Computed values

Q: What does DFT-PBEsol give for Ir4Rh4Ni [I4/mmm]?
A: The softest optical mode frequency at q = 0 (negative if unstable) is 129.0 cm⁻¹.

Task: estimate the PET-OMat-S (machine-learned potential) result for rhombohedral CoPt4 [No. 166].
Answer: softest optical mode frequency at q = 0 (negative if unstable) 41.51 cm⁻¹

Q: What does MACE-MPA-0 (machine-learned potential) give for tetragonal Cu4MnSc5 [No. 123]?
A: The softest optical mode frequency at q = 0 (negative if unstable) is 56.05 cm⁻¹.

Task: estimate the SevenNet-l3i5+D3(BJ) (machine-learned potential) result for monoclinic B2F8Mg [No. 12].
Answer: softest optical mode frequency at q = 0 (negative if unstable) 35.98 cm⁻¹

Q: What does MACE-MPA-0 (machine-learned potential) give for monoclinic AuSbSrTe3 [No. 11]?
A: The softest optical mode frequency at q = 0 (negative if unstable) is 28.31 cm⁻¹.

Task: estimate the PET-OMat-S (machine-learned potential) result for orthorhombic LaRhSi2 [No. 63].
Answer: softest optical mode frequency at q = 0 (negative if unstable) 54.05 cm⁻¹

Task: estimate the DFT-PBEsol result for Sc6SiTe5 [C2/m].
Answer: softest optical mode frequency at q = 0 (negative if unstable) 59.41 cm⁻¹

Q: What does rVV10 give for monoclinic HfS2Te2Zr [No. 10]?
A: The softest optical mode frequency at q = 0 (negative if unstable) is 34.42 cm⁻¹.